α-quartz SiO2(10-10) with a vicinal silanol density of 7.6 nm⁻², etch step (*O)3Si(OH) + HF(g) + H2O(g) → (*O)3SiF + H2O(g) + H2O(g) (HF replacing OH, with H2O as the proton's relay), cell area 1.31 nm² | r2SCAN+rVV10 (remark: the saddle may be that of another motion) | vibrational zero-point correction to ΔE‡ with respect to the pre-reaction adsorption complex: 0.01 eV | ZPE correction to the transition-state energy relative to the separated reactants: 0.20 eV
otherwise H-covered Si(001) with a (2×1) reconstruction, reaction Si3H8(g) → Si3H7* + H* (dissociative adsorption) at neighbouring atoms of two dimers in one row (bare Si and bare Si), 2.36 nm² supercell | r2SCAN+rVV10 | ΔE_ZPE of the intrinsic activation barrier (adsorbed state → TS): -0.03 eV | zero-point energy correction to the transition-state energy relative to the separated reactants: -0.01 eV | change in the pre-reaction adsorption energy on including ZPE: 0.01 eV | ZPE contribution to the overall reaction energy, from the separated reactants to the product: 0.04 eV
otherwise bare β2(2×4)-reconstructed InAs(001) surface, reaction C2H5* + H* → C2H6(g) (recombinative desorption) at a threefold atom at the trench's edge and the dimer atom that it bears (In-C2H5 and As-H), 2.96 nm² supercell | r2SCAN+rVV10 | ΔE_ZPE of activation: -0.08 eV | zero-point correction to ΔE_rxn, to the separated products: 0.07 eV
ML h-BN, reaction NH3 → NH2* + H* (dissociative adsorption), cell area 1.35 nm² | r2SCAN+rVV10 | ΔZPE‡ relative to the adsorbed pre-reaction complex: -0.03 eV | zero-point energy correction to the transition-state energy relative to the separated reactants: -0.02 eV | vibrational zero-point contribution to the adsorption energy ΔE_ads in the pre-reaction complex: 0.01 eV | ΔZPE_rxn (separated reactants → product): 0.07 eV
H-terminated Ge(100)-(2×1) with one H per dimer atom, reaction Ge-H* + TiCl4 → Ge-Cl* + TiHCl3 (ligand's swap with surface hydrogen), 1.28 nm² supercell | r2SCAN+rVV10 | ΔE_ZPE of the intrinsic activation barrier (adsorbed state → TS): -0.02 eV | zero-point energy correction to the transition-state energy relative to the separated reactants: -0.01 eV | change in the pre-reaction adsorption energy on including ZPE: 0.01 eV | change in zero-point energy from the separated reactants to the separated products: -0.04 eV
bare Co(0001), reaction OMe* → H2C=O* + H* (ligand's decomposition on a metal; following MeOH → OMe* + H), 0.84 nm² cell | r2SCAN+rVV10 | ΔE_ZPE of activation: -0.18 eV | zero-point vibrational energy (ZPVE) correction to the reaction energy: -0.13 eV
ScF3(100) at its fivefold site, ligand transfer F* + HBr → Br* + HF, which hands Br to a top Sc atom (originally bonded to 5 F), 1.62 nm² cell | r2SCAN+rVV10 (remark: the saddle covers only a later part of the step; the saddle may be that of another motion) | zero-point energy (ZPE) contribution to the barrier height, relative to the path's starting point: 0.04 eV | zero-point energy correction to the transition-state energy, relative to the separated reactants: 0.10 eV
hydroxylated α-Al2O3(0001), with 15.3 bridging OH per nm², reaction O-Co(C5H5)* + H2O → O-Co(OH)* + CpH (co-reactant's ligand exchange; following O-H* + CoCp2 → O-Co(C5H5)* + CpH; the grafted Co is bonded to one O and two OH of the surface), 1.37 nm² cell | r2SCAN+rVV10 (remark: the reference surface isn't in its lowest form; the reference surface relaxed to a lower form; the surface rearranged as it relaxed) | ΔE_ZPE of the intrinsic activation barrier (adsorbed state → TS): -0.11 eV | zero-point energy correction to the transition-state energy relative to the separated reactants: -0.02 eV | change in the pre-reaction adsorption energy on including ZPE: 0.09 eV | change in zero-point energy from the separated reactants to the separated products: 0.02 eV
β-ZrF4(100), ligand transfer F* + Ga(NMe2)3 → NMe2* + GaF(NMe2)2, which hands NMe2 to a top Zr atom (originally bonded to 6 F), 1.54 nm² cell | r2SCAN+rVV10 | change in zero-point energy from the adsorbed state to the transition state: -0.02 eV | zero-point energy correction to the transition-state energy, relative to the separated reactants: 0.04 eV | ZPE contribution to the adsorption energy of the unreacted adsorbed state: 0.06 eV | ΔE_ZPE for the reaction, from isolated reactants to isolated products: 0.01 eV
unpassivated clean GaN(10-10) surface, reaction PH3(g) → PH2* + H* (dissociative adsorption; PH2 goes to the Ga atom and H to the N atom) at two bonded surface atoms (bare Ga and bare N), 1.32 nm² supercell | r2SCAN+rVV10 | ΔE_ZPE of the intrinsic activation barrier (adsorbed state → TS): -0.10 eV | zero-point energy correction to the transition-state energy relative to the separated reactants: -0.01 eV | change in the pre-reaction adsorption energy on including ZPE: 0.09 eV | ZPE contribution to the overall reaction energy, from the separated reactants to the product: 0.15 eV
bare m-ZrO2(001) surface, etch step PF3(g) → F (on 2 Zr) + PF2 (on 1 O and 1 Zr), with the surface's Zr-O parted (PF3 breaking its P-F bond), 1.07 nm² supercell | r2SCAN+rVV10 (remark: the surface is metastable, as it has a lower form) | change in zero-point energy from the adsorbed state to the transition state: -0.01 eV | zero-point energy correction to the transition-state energy, relative to the separated reactants: 0.01 eV | ZPE contribution to the adsorption energy of the unreacted adsorbed state: 0.02 eV | ZPE(product) − ZPE(separated reactants): 0.04 eV
F-terminated wurtzite ZnO(10-10) with 11.9 F/nm², ligand transfer F* + BCl3 → Cl* + BFCl2, which hands Cl to a top Zn atom (originally bonded to 4 F and 1 O; already with 1 Cl in place of as many F), 1.34 nm² supercell | r2SCAN+rVV10 (remark: the saddle covers only part of the step; the surface is metastable, as it has a lower form) | zero-point energy (ZPE) contribution to the barrier height, relative to the path's starting point: -0.01 eV | zero-point energy correction to the transition-state energy, relative to the separated reactants: 0.01 eV
non-crystalline HfOF2, ligand transfer F* + Si(CH3)4 → CH3* + SiF(CH3)3, which hands CH3 to a top Hf atom (originally bonded to 6 F), 1.39 nm² supercell | r2SCAN+rVV10 (remark: one site of one small amorphous model) | change in zero-point energy from the adsorbed state to the transition state: -0.02 eV | zero-point energy correction to the transition-state energy, relative to the separated reactants: -0.02 eV | ZPE contribution to the adsorption energy of the unreacted adsorbed state: 0 eV | ΔE_ZPE for the reaction, from isolated reactants to isolated products: -0.05 eV
hydroxylated Y2O3 (bixbyite) (111), 3.1 bridging OH/nm^2, reaction O-H* + ZnEt2 → O-ZnEt* + C2H6 (first ligand exchange), 1.94 nm² supercell | r2SCAN+rVV10 | ΔE_ZPE of the intrinsic activation barrier (adsorbed state → TS): -0.12 eV | zero-point energy correction to the transition-state energy relative to the separated reactants: -0.11 eV | change in the pre-reaction adsorption energy on including ZPE: 0.01 eV | change in zero-point energy from the separated reactants to the separated products: -0.01 eV
β-Si3N4(0001) with 6.0 NH2 and 6.0 NH per nm², etch step (*N)2(*NH)SiF + HCl(g) → (*N)(*NH)SiClF + *NH (HCl breaking the Si-N back bond (to *N)), 1.50 nm² cell | r2SCAN+rVV10 (remark: the saddle covers only a later part of the step) | change in zero-point energy from the adsorbed state to the transition state: -0.03 eV | zero-point energy correction to the transition-state energy, relative to the separated reactants: 0.12 eV
Al-adatom-stabilized clean AlN(000-1)-(2×2) surface, reaction NH2N(CH3)2(g) → NH2* + N(CH3)2* (dissociative adsorption; NH2 goes to the N rest atom and N(CH3)2 to the Al adatom) at an adatom and the nearest rest atom (bare Al and bare N), 1.00 nm² supercell | r2SCAN+rVV10 | ΔE_ZPE of the intrinsic activation barrier (adsorbed state → TS): -0.13 eV | zero-point energy correction to the transition-state energy relative to the separated reactants: -0.04 eV | change in the pre-reaction adsorption energy on including ZPE: 0.09 eV
otherwise clean InSb(110), reaction H* + H* → H2(g) (recombinative desorption) at two bonded surface atoms (In-H and Sb-H), 1.80 nm² cell | r2SCAN+rVV10 | ΔE_ZPE of activation: -0.06 eV | zero-point correction to ΔE_rxn, to the separated products: -0.06 eV
otherwise H-covered Ge(001)-2×1, reaction SnH4(g) → SnH3* + H* (dissociative adsorption; SnH3 goes to the Sn atom and H to the Ge atom) at the two atoms of one dimer (bare Ge and bare Sn), 2.56 nm² cell | r2SCAN+rVV10 (remark: the saddle covers only part of the step) | ΔE_ZPE of the intrinsic activation barrier (adsorbed state → TS): -0.02 eV | zero-point energy correction to the transition-state energy relative to the separated reactants: 0.01 eV
otherwise H-covered Ge(001) with a (2×1) reconstruction, reaction Ge2H6(g) → GeH3* + GeH3* (dissociative adsorption; GeH3 goes to the Ge atom and GeH3 to the Ga atom) at the two atoms of one dimer (bare Ge and bare Ga), 2.56 nm² supercell | r2SCAN+rVV10 | ΔE_ZPE of the intrinsic activation barrier (adsorbed state → TS): -0.08 eV | zero-point energy correction to the transition-state energy relative to the separated reactants: -0.06 eV | change in the pre-reaction adsorption energy on including ZPE: 0.02 eV | ZPE contribution to the overall reaction energy, from the separated reactants to the product: -0.02 eV
TiO2 termination of the clean tetragonal SrTiO3(001) surface, etch step CHF3(g) → CHF2 (on 1 O and 1 Ti) + F (on 1 Ti) (CHF3 breaking its C-F bond), 1.21 nm² supercell | r2SCAN+rVV10 | change in zero-point energy from the adsorbed state to the transition state: -0.06 eV | zero-point energy correction to the transition-state energy, relative to the separated reactants: -0.03 eV | ZPE contribution to the adsorption energy of the unreacted adsorbed state: 0.03 eV | ZPE(product) − ZPE(separated reactants): 0.02 eV
clean MgO(100) surface, etch step SF4(g) → F (on 1 Mg) + SF3 (on 2 Mg and 1 O), with the surface's Mg-O parted (SF4 breaking its S-F bond), cell area 1.41 nm² | r2SCAN+rVV10 (remark: the path starts from an adduct; the saddle covers only a later part of the step) | vibrational zero-point correction to ΔE‡ with respect to the pre-reaction adsorption complex: 0.00 eV